tetragonal (P42/nmc) ZrO2 with Ce on 6.25% of the cation sites, with the dopants filling adjacent cation planes in turn, normal to the polar phase's c axis, stress-free, Zr30Ce2O64 cell by r2SCAN+rVV10 → mean Bader charge of Ce 2.42 e, mean Bader charge of Zr 2.70 e, mean Bader charge of O -1.34 e
polar Pca2₁ phase of Hf0.5Zr0.5O2 with 6.25 cat.% Ce, (001) film, +1% epitaxial strain, one Hf15Zr15Ce2O64 SQS supercell by r2SCAN+rVV10 → mean Bader charge of Ce 2.42 e, mean Bader charge of Hf 2.73 e, mean Bader charge of Zr 2.69 e, mean Bader charge of O -1.35 e
antipolar orthorhombic (Pbca) HfO2 with Ce on 12.5% of the cation sites, with the dopants clustered on neighbouring sites, unstrained Hf28Ce4O64 supercell by r2SCAN+rVV10 → mean Bader charge of Ce 2.42 e, mean Bader charge of Hf 2.73 e, mean Bader charge of O -1.34 e